First-principles data

Crystal	Space group	Case	Theory	Remark	Result
CrNi4	I4/m	(110) surface, 7.8 Å film	r²SCAN	-	density of states within about 0.2 eV of the Fermi level 1.486 states/eV per atom
rhombohedral CoPtNiSi₃ (cobalt platinum nickel silicide)	R3m	-	optB88-vdW	-	density of states within about 0.2 eV of the Fermi level 0.507 states/eV per atom
(0 0 1) tetragonal Cr-Al compound CrAl₈ surface	I4/mmm	7.8 Å thick film	LDA	-	density of states within about 0.2 eV of the Fermi level 0.535 states/eV per atom; largest spin moment on one atom 3.238 μB
cubic Zr-Cu-Ga compound ZrCu₂Ga	Fm3̄m	-	HISS	-	density of states within about 0.2 eV of the Fermi level 0.218 states/eV per atom; mean Fermi velocity 10.02 10⁵ m/s
tetragonal Y-Cu-Zn compound YCu₄Zn₂	I4/mmm	-	r²SCAN	-	density of states within about 0.2 eV of the Fermi level 0.452 states/eV per atom
tetragonal HfCuGe₂ (hafnium copper germanide)	P4/nmm	(1 0 0) slab, 5.6 Å thick film	LDA	-	density of states within about 0.2 eV of the Fermi level 0.657 states/eV per atom
(101̄0) hexagonal Ga-Bi compound Ga₃Bi surface	P6₃/mmc	17.1 Å thick film	OFR2	doubtful	density of states within about 0.2 eV of the Fermi level 0.361 states/eV per atom
(1 1 0) cubic V-Ru-Rh-Zn compound VRuRhZn surface	F4̄3m	8.4 Å thick film	r2SCAN+SOC	-	density of states within about 0.2 eV of the Fermi level 0.674 states/eV per atom
rhombohedral Rh-Ni compound Rh₄Ni	R3̄m	-	r²SCAN	-	density of states within about 0.2 eV of the Fermi level 1.266 states/eV per atom; spin polarisation near the Fermi level -12.60 %; shear modulus (Hill average) 146.9 GPa; Young's modulus (Hill average) 371.4 GPa; elastic constant C11 488.4 GPa; elastic constant C12 166.7 GPa
TaNb2W8	C2/m	(001) surface, 13.7 Å film	r2SCAN+rVV10	-	density of states within about 0.2 eV of the Fermi level 0.662 states/eV per atom
(112̄0) rhombohedral Ba-Sr-Pd-Al compound BaSrPdAl surface	R3m	6.6 Å thick film	r²SCAN	-	density of states within about 0.2 eV of the Fermi level 0.912 states/eV per atom
trigonal TaTi₂C₃ (tantalum titanium carbide)	P3̄m1	-	PBEsol	-	density of states within about 0.2 eV of the Fermi level 0.257 states/eV per atom